Calculated properties

r²SCAN+rVV10 gives a platinum adatom on rhodium (111) (remark: this method missed its lab check on barriers; the slab's magnetism may be an artefact) a lowest hopping diffusion barrier of 0.200 eV.